{"compound": "a-InGaZnO4 at a low density of 5.53 g/cm³", "system": "Ga atom (bonded to 4 O; 3.67 Å from the defect) at an O vacancy (charge 0; the missing O was bonded to 1 In, 2 Ga and 1 Zn; nearest metals Zn at 1.5 Å, Ga at 1.7 Å, Ga at 2.3 Å, In at 2.4 Å and Ga at 3.7 Å)", "method": "LAK on r2SCAN geometries", "remark": "such values missed their lab check; a learned potential made the glass", "⁷¹Ga QCC (C_Q) [MHz]": -19.1}